At the r2SCAN on r2SCAN+rVV10 geometries level, a slab model of the orthorhombic Pca21 Hf$_{0.5}$Zr$_{0.5}$O$_2$ (100) surface (free-standing, 6 cation layers) (polar axis c, Hf and Zr in alternate planes, 1×2 cell, bare, doped with 1 Ta for Hf and 1 N for O per 51 Å² cell, dopants in the middle layers) (remark: not checked against measurements; the doped film is only metastable; its sign can depend on which middle layer the dopants took) shows a change in vacuum level difference upon doping (initially higher-E$_{vac}$ face minus initially lower-E$_{vac}$ face) of -0.10 eV.

At the r2SCAN+rVV10 level, an isolated slab with 6 metal-atom layers built from bulk P42/nmc ZrO$_2$ in the (101) orientation (indexed on a 3.6 × 3.6 × 5.2 Å cell, with 2 H2O taken up on each face, doped with 2 N for O and 1 O vacancy per 45 Å² cell, dopants in the second cation layer) (remark: not checked against measurements; includes a lasting rearrangement of the host; sensitive to the arrangement of H) shows a vacuum-level offset of the doped film minus that of the undoped film (dopant-side face relative to the opposite face) of -0.53 eV.

According to r2SCAN+rVV10, an m-ZrO$_2$ ($\bar{1}$11) slab in vacuum (P21/c, 6 cation layers) (2 H$_2$O on each face, 2 Gd_Zr + 1 V_O per 44 Å² cell, dopants in the surface cation layer) (remark: not checked against measurements; sensitive to the arrangement of H) has a vacuum-level offset of the doped film minus that of the undoped film (dopant-side face relative to the opposite face) of -1.47 eV.

According to LDA on r2SCAN+rVV10 geometries, a free-standing (101) film of 6 cation layers cut from tetragonal (P42/nmc) Hf0.5Zr0.5O2 (indexed on a 3.6 × 3.6 × 5.2 Å cell, Hf and Zr in alternate planes, 1×2 cell, bare, doped with 2 La for Hf and 1 O vacancy per 90 Å² cell, dopants in the middle layers) (remark: not checked against measurements; the doped film is only metastable; its sign can depend on which middle layer the dopants took) has a change in vacuum level difference upon doping (initially higher-E$_{vac}$ face minus initially lower-E$_{vac}$ face) of 0.00 eV.

At the LDA on r2SCAN+rVV10 geometries level, a slab model of the orthorhombic Pca21 Hf$_{0.5}$Zr$_{0.5}$O$_2$ (111) surface (free-standing, 6 cation layers) (polar axis c, Hf and Zr in alternate planes, with 1 × (OH⁻ added on the positive face and H⁺ added on the negative face), doped with 2 Gd for Hf and 1 O vacancy per 45 Å² cell, dopants in the outermost cation layer at the polarization's positive face) (remark: not checked against measurements; includes a lasting rearrangement of the host; sensitive to the arrangement of H) shows a doping-induced change in the vacuum level difference (positive polar surface minus negative polar surface) of -0.90 eV.

At the PBEsol on r2SCAN+rVV10 geometries level, a slab model of the orthorhombic Pca21 Hf$_{0.5}$Zr$_{0.5}$O$_2$ (001) surface (free-standing, 6 cation layers) (P along c, Hf/Zr alternating planes, 1×2, +P face capped with 2 OH⁻ and −P face with 2 H⁺, 2×Lu_Hf and 1×V_O per 53 Å² cell, dopants in the topmost cation layer at the H⁺-capped −P face) (remark: not checked against measurements; sensitive to the arrangement of H) shows a doping-induced change in the vacuum level difference (positive polar surface minus negative polar surface) of 0.04 eV.

According to LDA on r2SCAN+rVV10 geometries, a slab model of the orthorhombic Pca21 Hf$_{0.5}$Zr$_{0.5}$O$_2$ (100) surface (free-standing, 6 cation layers) (polar direction c, Hf and Zr on alternate planes, 1×2 cell, adsorbate-free, 1 Be on the Hf sublattice with 1 O vacancy per 51 Å² cell, dopants in the innermost layers) (remark: not checked against measurements; the doped film is only metastable; includes a rearrangement of a face; its sign can depend on which middle layer the dopants took) has a change in vacuum level difference upon doping (initially higher-E$_{vac}$ face minus initially lower-E$_{vac}$ face) of 0.56 eV.

At the PBEsol on r2SCAN+rVV10 geometries level, an m-HfO$_2$ ($\bar{1}$11) slab in vacuum (P21/c, 6 cation layers) (with 2 H2O taken up on each face, doped with 1 Al for Hf and 1 interstitial H per 44 Å² cell, dopants in the second cation layer) (remark: not checked against measurements; sensitive to the arrangement of H) shows a vacuum-level offset of the doped film minus that of the undoped film (dopant-side face relative to the opposite face) of -0.13 eV.